Crystal, Symmetry, Case, Method, Surface energy σ [J/m^2]
AlTaO4, Pbcn, (010) surface, DFT (r2SCAN), 1.41
Zr3MgN4, "I4/mmm, no. 139", (001) surface, r2SCAN+rVV10, 1.72
CuAlS2O8, "C2/m, no. 12", (10-1) surface, DFT (r2SCAN), 0.40
Cu5Ni5Y2, "Pmmm, no. 47", "(102) surface, non-spin-polarized", RPBE, 1.46
Al6Ni5, "Immm, no. 71", "(123) surface, non-spin-polarized", DFT (r2SCAN), 1.73
ordered GeTe0.75S0.25, "R3m, no. 160", (10-11) surface, r2SCAN+rVV10, 0.31
NiErGeSi2, "Cmmm, no. 65", "(111) surface, non-spin-polarized", DFT (r2SCAN), 1.39
Ca2PbGe2, P4/mbm, (100) surface, DFT (r2SCAN), 0.74